First-principles data

Task: estimate the DFT (r2SCAN) result for a Zn atom (bonded to 4 O; 3.54 Å from the defect) at interstitial H (charge -1; as a hydroxyl; nearest metals Zn at 2.3 Å, Zn at 2.4 Å, Zn at 2.6 Å, Zn at 2.7 Å and Ga at 3.0 Å) in non-crystalline Ga-Zn oxide of metal composition Ga:Zn = 1:2 (remark: such values missed their lab check; a learned potential made the glass; metals trap two of the electrons, and in HSE06 such forms are almost never as stable as charge +1; includes a lasting rearrangement of the glass).
Answer: electric quadrupole interaction constant C_Q(⁶⁷Zn) 23.2 MHz and quadrupolar asymmetry parameter η_Q 0.67